Task: estimate the HSE06 hybrid DFT result for Ac2YTl3Te6 (space group C2/m) (+2% biaxial strain in the (010) plane, other dimensions held).
Answer: mean nearest-neighbour (NN) spacing 3.273 Å, min. Te–1NN distance 3.139 Å and largest Te–ligand distance in the first coordination shell 3.742 Å

Q: What does DFT (PBEsol) give for LiNi$_4$Sb (space group C2/m, No. 12)?
A: The volume is 12 Å^3/atom.

Q: What does PET-OMAD-S (machine-learned potential) give for SrCd2InSn (space group Fmm2)?
A: The volume is 27 Å^3/atom.

Q: What does optB88-vdW give for AgPd$_5$ (space group P4/mmm, No. 123)?
A: The calculated band gap is 0.0 eV.

Q: What does r2SCAN+SOC give for WNbTa$_4$C$_3$ (space group P3m1, No. 156) (remark: doubtful: the k-mesh, or the interpolation on it, may be too coarse)?
A: The density of electronic states g(E) within roughly 0.2 eV on either side of the Fermi level is 0.297 states/eV per atom.

Q: What does MACE-MPA-0 (machine-learned potential) give for LuScTi4Co6 (space group I4/mmm) (at 2.5 GPa) (remark: without LO-TO splitting)?
A: The highest phonon wavenumber at q = 0 (without LO–TO splitting) is 288 cm⁻¹.

Q: What does MACE-MPA-0 (machine-learned potential) give for Zn2Hf2SO5 (space group P1)?
A: The Debye temperature (elastic) is 394.6 K.

Task: estimate the r2SCAN meta-GGA result for BiInCdSe (space group R3m, No. 160).
Answer: E$_{form}$ -0.4 eV/atom

Task: estimate the HSE06 hybrid DFT result for B19 RhMo.
Answer: lowest zone-center optical phonon frequency (negative if imaginary) -89.80 cm⁻¹

Q: What does r2SCAN meta-GGA give for PbSrP (space group P4/nmm, No. 129)?
A: The a is 4.437 Å, the unit cell dimension c is 9.193 Å, the D$_{calc}$ is 5.978 g cm⁻³, the mean nearest-neighbour (NN) spacing is 2.716 Å, the min. Pb–1NN distance is 2.549 Å and the largest Pb–ligand distance in the first coordination shell is 2.549 Å.

Task: estimate the evGW0@r2SCAN result for silicon(IV) oxide (SiO$_2$) (space group C222$_1$, No. 20).
Answer: calculated band gap 9.3 eV
Measurements on SiO2 (amorphous, fused silica) find a band gap of 9.0 eV (298 K).

Task: estimate the r2SCAN+D3(BJ)-ATM result for Bi$_4$TeSO$_{12}$ (space group C222, No. 21).
Answer: E$_{form}$ -1.3 eV/atom

Q: What does AM05 give for SnInZnBa (space group R3m, No. 160)?
A: The volume is 29 Å^3/atom.

Task: estimate the mBEEF result for SnInSrH (space group P3m1, No. 156).
Answer: calculated band gap 0.5 eV

Task: estimate the r2SCAN+D3(BJ)-ATM result for zinc gallium oxide (ZnGa$_2$O$_4$) (space group Cmcm, No. 63).
Answer: E$_{form}$ -1.9 eV/atom

Q: What does r2SCAN meta-GGA give for GaRhRuHf (space group F-43m, No. 216) (ε$_{biax}$ = +1.5% in the (001) plane)?
A: The lowest zone-center optical phonon frequency (negative if imaginary) is 163.7 cm⁻¹.